Computed values

ordered Ge0.25Si0.75 [P2/m] | HSE06 | shortest center-to-vertex distance in the Si coordination polyhedron 2.332 Å | maximum first-shell bond length around silicon 2.413 Å